Calculated properties

## YVI₅ (No. 2)
r²SCAN+U+rVV10 results
mean atomic volume: 37.9 Å3/atom

## LaGeO2(PO4) (P21/c)
r²SCAN+rVV10 results
mean atomic volume: 12.2 Å3/atom

## Mn3Co8Si5 (Pm-3m)
DFT (r2SCAN) results
mean atomic volume: 10.8 Å3/atom

## MgCrC₂O₆ (No. 2)
r²SCAN+U+rVV10 results
mean atomic volume: 11.2 Å3/atom